First-principles data

At the r2SCAN level, GdCuSi2 (space group Cmcm) shows a net spin moment of 0.00 μB per atom.
At the r²SCAN+rVV10 level, Bi2MgSe4 (space group R-3m) shows a net spin moment of 0.00 μB per atom.